First-principles data

Calculations on the gas-phase reaction Mo(MeCp)(CO)(NO) + Si(NH2)4 → MoH(NHSi(NH2)3)(MeCp)(CO)(NO) (second reactant: a molecular model of an amino group; surface modeled: silicon nitride) with ωB97X-D3(BJ) yield a H–N distance in the product (broken bond) of 3.53 Å, a Mayer's bond order for the ruptured hydrogen-nitrogen bond in the reaction product of 0.00, a length of the new molybdenum–hydrogen bond in the reaction product of 1.69 Å, a Mo-H Mayer BO (bond formed, product) of 0.77, a length of the new molybdenum–nitrogen bond in the reaction product of 2.09 Å and a Mo-N Mayer BO (bond formed, product) of 0.81.

Calculations on the Fd-3m silicon host with arsenic impurities at 3.12% occupancy of the Si site (1.5×10²¹ cm⁻³) (periodic neutral impurities, r2SCAN lattice of the undoped host, spin-orbit coupling neglected) with TASK on r2SCAN geometries (remark: the same calculation in HSE06 missed its lab check) yield a calculated ΔEg on doping (host-like band edges) of -0.031 eV.